DFT results

| compound | symmetry | system | functional | remark | result |
|---|---|---|---|---|---|
| Fe$_3$Pt | R$\bar{3}$m, no. 166 | silver-for-platinum substitution, sublattice concentration 1/8 | PBEsol+DMFT | - | maximum PM-phase persistent d-shell moment 2.445 Bohr magnetons; instantaneous d-shell moment (maximum over sites) 2.708 Bohr magnetons |
| CaMnIn$_4$S$_8$ | R3m, no. 160 | titanium-for-indium substitution (4-fold site), sublattice concentration 1/8 | PBEsol+DMFT | not the ground state | maximum PM-phase persistent d-shell moment 4.514 Bohr magnetons; instantaneous d-shell moment (maximum over sites) 4.556 Bohr magnetons |
| CoPtAl$_2$ | P4/mmm, no. 123 | - | PBEsol+DMFT | - | maximum PM-phase persistent d-shell moment 0.199 Bohr magnetons; instantaneous d-shell moment (maximum over sites) 1.355 Bohr magnetons; quasiparticle mass renormalisation 1.323 |
| KBa$_3$Ru$_2$O$_9$ | P$\bar{3}$m1, no. 164 | phosphorus-for-oxygen substitution (5-fold site), sublattice concentration 1/18 | PBEsol+DMFT | not the ground state | maximum PM-phase persistent d-shell moment 1.964 Bohr magnetons; instantaneous d-shell moment (maximum over sites) 2.401 Bohr magnetons |
| CoPd$_3$Ni$_4$ | I4/mmm, no. 139 | (100) surface, thickness t = 5.5 Å | PBEsol+DMFT | - | maximum PM-phase persistent d-shell moment 1.905 Bohr magnetons; instantaneous d-shell moment (maximum over sites) 1.973 Bohr magnetons |
| wolframite-type iron(III) vanadate | - | - | PBEsol+DMFT | not the ground state | maximum PM-phase persistent d-shell moment 4.563 Bohr magnetons; instantaneous d-shell moment (maximum over sites) 4.610 Bohr magnetons |
| Rb$_2$MnI$_6$ | Fm$\bar{3}$m, no. 225 | neutral interstitial rubidium, 36-atom supercell | PBEsol+DMFT | - | maximum PM-phase persistent d-shell moment 3.952 Bohr magnetons; instantaneous d-shell moment (maximum over sites) 4.094 Bohr magnetons |
| LaRh$_2$Si$_2$ | I4/mmm, no. 139 | (100) surface, thickness t = 6.1 Å | PBEsol+DMFT | - | maximum PM-phase persistent d-shell moment 0.057 Bohr magnetons; instantaneous d-shell moment (maximum over sites) 1.182 Bohr magnetons; quasiparticle mass renormalisation 1.050 |
| W$_3$VS$_7$Te | P3m1, no. 156 | - | PBEsol+DMFT | - | maximum PM-phase persistent d-shell moment 0.751 Bohr magnetons; instantaneous d-shell moment (maximum over sites) 1.956 Bohr magnetons |
| TiCo$_2$Ni$_3$Al$_4$ | P4mm, no. 99 | zinc-for-aluminum substitution (site 2 of 4), dopant: Zn, 25% | PBEsol+DMFT | - | maximum PM-phase persistent d-shell moment 0.235 Bohr magnetons; instantaneous d-shell moment (maximum over sites) 1.609 Bohr magnetons |
| Co$_5$Se$_8$ | F$\bar{4}$3m, no. 216 | (001) surface, thickness t = 9.7 Å | PBEsol+DMFT | - | maximum PM-phase persistent d-shell moment 0.520 Bohr magnetons; instantaneous d-shell moment (maximum over sites) 1.574 Bohr magnetons; quasiparticle mass renormalisation 1.439 |
| Mn4Fe2GeSi | P-4m2 | - | PBEsol+DMFT | - | maximum PM-phase persistent d-shell moment 2.775 Bohr magnetons; instantaneous d-shell moment (maximum over sites) 3.107 Bohr magnetons |